Computed values

With PBE, we obtain for TaRe (Pm-3m) a volume of 16.4 Å³ per atom.

With r²SCAN+rVV10, we obtain for Pb2AuI7 (P-1) a volume of 38.4 Å³ per atom.

With r²SCAN+rVV10, we obtain for TlPrI6 (P2/m) a volume of 44.7 Å³ per atom.

With r²SCAN+rVV10, we obtain for BaLa2O4 (I-42d) a volume of 16.3 Å³ per atom.